Relaxed structures from a DFT study of these cases:
- an N dangling bond (backed by two Si) with added H near the interface of Si3N4 on the polar faces of Al0.25Ga0.75N
- an N dangling bond (backed by two Si) near the interface of Si3N4 on the polar faces of Al0.25Ga0.75N

They can include metastable forms and reference structures, such as a clean host or a free molecule. Learned potentials proposed many of the starting structures, and made any amorphous part.

A periodic cell (Al20Ga55H21N146Si50), relaxed in r2SCAN:
292
Lattice="11.4786 0 0 -0.4415 11.4701 0 -0.3003 -0.2072 23.7841" pbc="T T T"
H 7.272 10.315 0.015
N 10.196 1.204 0.471
N 0.041 6.634 0.537
N 9.173 4.411 0.678
N 6.989 1.983 0.775
N 3.831 2.719 0.834
N 0.749 3.525 0.835
N 6.089 5.029 0.767
N 2.124 8.9 0.833
N 10.561 9.683 0.813
N 4.303 11.083 0.774
N 1.634 0.419 0.935
N 3.1 5.807 0.938
N 8.303 7.372 0.915
N 5.242 8.044 0.904
N 7.467 10.424 0.999
Ga 8.739 2.499 1.241
Ga 10.139 7.86 1.328
Al 9.248 10.969 1.308
Ga 6.536 0.28 1.42
Ga 3.357 0.896 1.434
Al 0.404 1.681 1.351
Ga 5.688 3.19 1.397
Ga 10.95 4.874 1.399
Ga 7.835 5.574 1.445
Al 4.761 6.271 1.448
Ga 1.791 7.051 1.371
Al 0.839 10.191 1.406
Ga 2.578 4.1 1.456
Ga 6.985 8.633 1.538
Ga 3.9 9.332 1.489
N 8.789 2.514 3.247
N 9.227 10.937 3.225
N 0.357 1.754 3.265
N 10.963 4.844 3.309
N 10.102 7.841 3.286
N 0.861 10.076 3.316
N 6.526 0.206 3.365
N 3.488 0.954 3.378
N 5.661 3.32 3.353
N 2.574 4.056 3.402
N 7.824 5.545 3.365
N 4.822 6.327 3.368
N 1.734 7.111 3.367
N 6.946 8.611 3.445
N 3.895 9.319 3.413
Ga 1.683 0.444 3.918
Ga 10.097 1.241 3.937
Ga 6.997 2.013 3.93
Al 3.04 5.828 3.924
Ga 10.547 9.648 3.925
Ga 3.901 2.752 3.986
Ga 0.803 3.516 3.965
Ga 9.201 4.284 3.95
Al 6.086 5.055 3.972
Ga -0.034 6.607 3.989
Ga 8.332 7.341 3.973
Al 5.214 8.077 4.009
Al 2.136 8.855 3.992
Ga 7.454 10.433 3.964
Ga 4.342 11.143 4.029
N 2.997 5.84 5.848
N 1.692 0.457 5.889
N 10.096 1.224 5.887
N 6.987 1.956 5.898
N 3.894 2.746 5.927
N 0.772 3.539 5.919
N 9.252 4.295 5.899
N 6.106 5.04 5.856
N -0.031 6.553 5.939
N 8.335 7.354 5.907
N 5.188 8.126 5.887
N 2.163 8.848 5.893
N 10.536 9.647 5.874
N 7.42 10.452 5.913
N 4.366 11.126 5.978
Al 6.545 0.21 6.525
Ga 8.763 2.493 6.514
Ga 5.668 3.256 6.532
Ga 2.568 4.046 6.522
Al 10.98 4.797 6.523
Ga 7.873 5.552 6.498
Ga 4.773 6.316 6.515
Al 1.72 7.092 6.49
Ga 10.112 7.869 6.53
Ga 6.976 8.638 6.498
Al 3.892 9.363 6.522
Ga 0.83 10.141 6.548
Ga 9.21 10.912 6.537
Ga 3.452 0.958 6.564
Ga 0.382 1.732 6.56
N 6.531 0.213 8.423
N 10.988 4.783 8.42
N 7.827 5.544 8.434
N 1.725 7.09 8.38
N 6.944 8.614 8.436
N 3.922 9.326 8.412
N 3.422 0.993 8.527
N 0.415 1.691 8.529
N 8.761 2.493 8.455
N 5.628 3.28 8.489
N 2.609 4 8.482
N 4.826 6.309 8.473
N 10.107 7.902 8.47
N 0.846 10.186 8.517
N 9.211 10.906 8.481
Ga 9.197 4.3 9.037
Al 6.106 5.027 9.049
Ga -0.039 6.596 9.025
Ga 8.314 7.354 9.011
Al 5.222 8.085 9.025
Ga 10.084 1.217 9.126
Ga 6.981 1.991 9.085
Al 3.896 2.749 9.1
Ga 0.839 3.506 9.129
Ga 3.02 5.808 9.087
Ga 2.153 8.853 9.11
Ga 7.424 10.402 9.071
Ga 4.314 11.13 9.074
Al 1.716 0.446 9.17
Ga 10.556 9.689 9.189
N 6.126 4.998 10.946
N 8.343 7.372 10.921
N 5.206 8.078 10.909
N 7.034 1.979 11.049
N 3.897 2.756 11
N 9.192 4.296 10.968
N 2.964 5.834 11.035
N -0.014 6.628 10.953
N 7.414 10.4 11.006
N 4.269 11.045 11.022
N 1.686 0.446 11.097
N 10.066 1.262 11.064
N 0.816 3.485 11.13
N 2.18 8.799 11.079
N 10.562 9.737 11.189
Ga 10.971 4.854 11.511
Ga 6.481 0.163 11.594
Al 8.783 2.534 11.59
Ga 5.666 3.22 11.615
Ga 7.855 5.62 11.58
Ga 4.781 6.272 11.553
Ga 10.1 7.897 11.589
Ga 6.981 8.602 11.554
Al 3.929 9.262 11.6
Ga 3.474 0.959 11.716
Al 0.341 1.692 11.657
Al 1.673 7.065 11.675
Ga 2.602 4.049 11.773
Ga 9.107 10.973 11.816
Ga 0.934 10.107 11.858
H 0.253 1.555 13.241
H 3.722 1.119 13.291
N 6.192 0.109 13.438
N 8.908 2.97 13.371
N 6.972 8.26 13.428
N 10.805 5.205 13.475
N 8.082 5.79 13.521
N 4.999 6.117 13.454
N 10 7.818 13.484
N 1.402 7.152 13.552
N 4.065 8.703 13.552
N 5.564 3.161 13.721
N 2.946 4.285 13.651
N 8.592 11.134 13.682
N 1.579 9.831 13.819
H 6.538 3.435 13.89
H -0.001 4.534 13.877
Si 9.172 4.592 13.857
Si 8.399 7.451 14.002
Si 5.495 7.625 14.035
H 4.269 9.633 13.955
Si -0.207 6.863 14.114
Si 4.548 4.667 14.205
H 0.452 2.642 14.287
Si 2.394 8.35 14.315
H 9.335 10.79 14.301
Si 5.622 1.371 14.457
Si 7.096 11.264 14.462
Si 8.697 2.28 14.919
N 0.563 3.392 14.993
Si 2.183 3.914 15.115
Si 0.905 10.597 15.117
N 7.27 1.463 15.228
N 1.512 0.805 15.379
N 9.1 4.054 15.542
N 10.688 10.61 15.558
N 3.361 2.749 15.708
N 5.705 7.688 15.746
N 8.468 7.891 15.706
N 4.662 0.487 15.763
N 10.11 1.836 15.837
N 6.619 10.243 15.767
N 4.702 4.845 15.942
N -0.403 6.791 15.863
N 2.821 8.048 16.007
Si -0.119 0.763 16.136
Si 3.014 1.185 16.138
Si 10.705 3.421 16.064
H 8.653 4.652 16.231
N 1.944 5.266 16.244
Si 7.045 8.649 16.271
Si 9.79 7.593 16.748
Si 4.389 7.943 16.741
Si 4.524 3.356 16.842
N 1.314 10.033 16.764
Si 5.288 10.887 16.754
H 6.394 2.058 16.933
Si 0.502 5.786 17
Si 3.44 5.413 17.052
Si -0.336 10.183 17.175
N 4.265 9.592 17.375
N 11.049 4.259 17.459
Si 2.536 9.174 17.459
N 5.682 2.383 17.592
H 6.813 6.049 17.684
N 2.591 1.366 17.788
N 10.312 8.909 17.808
N -0.134 0.305 17.874
N 9.393 6.44 17.941
N 4.064 6.715 17.95
N 6.856 0.145 18.037
N 7.087 8.791 17.996
N 3.481 4.022 18.054
H 2.032 0.629 18.192
N 0.608 6.76 18.443
H 8.703 2.151 18.643
Si 7.925 6.007 18.65
Si 7.371 10.378 18.733
Si 2.664 2.744 18.793
Si 10.055 3.901 18.92
Si 5.909 1.286 19.014
N 9.659 2.218 18.98
N 8.345 4.433 19.188
Si 10.565 6.529 19.223
N 2.118 8.857 19.194
Si 10.37 0.685 19.279
N 8.977 10.68 19.366
Si 10.107 9.303 19.503
Si 6.5 8.143 19.56
Si 4.276 6.292 19.674
N 4.973 -0.051 19.811
N 1.283 3.036 19.816
Si 1.608 7.279 19.798
N 10.927 4.993 19.93
N 3.799 2.318 19.986
N 5.422 4.913 20.017
N 2.566 5.87 20.128
N 7.492 6.875 20.097
N 4.894 7.937 20.121
N 6.394 2.488 20.233
N 9.896 7.778 20.178
N 6.638 9.768 20.17
Si 7.1 4.059 20.296
N 2.139 0.327 20.364
Si 1.719 10.072 20.437
Si 1.122 4.663 20.47
N -0.026 9.892 20.456
Si 4.887 3.383 20.614
Si 3.769 0.754 20.653
Si 4.78 9.748 20.657
Si 1.124 1.603 20.91
N 10.988 0.936 21.004
H -0.385 10.706 20.974
Si 8.689 7.381 21.325
N 0.705 7.376 21.416
H 0.165 8.241 21.375
N 3.137 9.886 21.532
Si 7.258 10.104 21.77
N 8.364 0.293 22.012
N 7.346 4.333 22.033
N 0.771 4.836 22.181
N 9.543 6.036 22.215
N 8.202 8.756 22.175
N 4.07 0.951 22.331
N 4.505 3.659 22.27
N 5.529 10.159 22.26
H 7.563 0.834 22.36
Si 9.806 1.261 22.376
N 1.667 2.307 22.391
N 10.106 3.043 22.374
H 5.47 6.149 22.396
Si -0.165 6.249 22.502
Si 8.956 4.411 22.689
Si 5.762 4.759 22.8
Si 4.048 10.836 22.81
Si 3.421 2.421 22.898
Si 0.368 3.357 22.896
H 1.9 8.671 23.596
H 10.208 9.451 23.573
H 7.944 7.32 23.688
H 4.971 7.893 23.667
